Computed values

| compound | case | theory | remark | number of back bonds broken in the simulation cell |
|---|---|---|---|---|
| fluorinated bixbyite In2O3 (111) surface, 3.4 bridging fluorine atoms per nm², after replacing 1.1 O per nm² by 2 F each | 1.78 nm² surface cell | r2SCAN+rVV10 | - | 0.0 |
| F-covered Al(100) at a coverage of 6.3 F atoms/nm², starting from the clean surface | 1.27 nm² surface cell | r2SCAN+rVV10 | a rebuilt layer, which a real surface needn't reach | 15 |
| rearranged configuration of a-InGaZnO4 with surface OH after HCl adsorption at 3.4 molecules/nm² | 1.16 nm² surface cell | r2SCAN+rVV10 | a rebuilt layer, which a real surface needn't reach; one patch of a glass that a learned potential made | 4 |
| O-substituted monolayer MoS2 (5.7 S replaced per nm², 2 O per replaced S) | 1.40 nm² surface cell | r2SCAN+rVV10 | a rebuilt layer, which a real surface needn't reach | 6 |